DFT results

At the B3LYP-D4/C-PCM level, the third transition state in the aqueous cleavage of the Si-O bond of Si(CF3)(OH)2-OSiH3 (a cluster model of a low-k film or a silane's monolayer) by HF (3 further explicit waters, etchant at 1 mol/L, associative path; at this point: Si-O breaks) shows a d(Si–O) for the bond to the leaving group of 2.251 Å and an imaginary frequency (absolute value) of 116 1/cm.